{"compound": "α-Cs3Sb2Cl9", "space_group": "No. 150", "system": "-0.75% biaxial strain in the (11-20) plane", "method": "SevenNet-0+D3(BJ) (machine-learned potential)", "E(ε) − E(0) [meV per atom]": 0.188, "avg. in-plane stress (+ = tension) [GPa]": -0.124}
{"compound": "Ga2PSb", "space_group": "P-4m2", "method": "GGA-PBEsol", "calculated VBM–CBM gap [eV]": 0.00}
{"compound": "cubic WSrO3", "space_group": "No. 221", "system": "on the lattice of BaWO3", "method": "PET-OMAD-S (machine-learned potential)", "frequency of the lowest Γ-point optical mode (negative values denote imaginary frequencies) [cm-1]": 59.85}
{"compound": "tetragonal Cu2Co", "space_group": "No. 139", "method": "MACE-MPA-0 (machine-learned potential)", "frequency of the lowest Γ-point optical mode (negative values denote imaginary frequencies) [cm-1]": 137.2}